Calculated properties

Crystal	Case	Theory	Length of the longest Cl-Si bond within the adsorbed species [Å]	Length of the Si–Si bond in the adsorbed state [Å]
Si2Cl6 on silicon-terminated tetragonal MoSi2(112) with a pre-existing C6H6 coverage of 1.8 per nm²	cell cross-section 1.65 nm^2	rev-vdW-DF2	2.06	2.34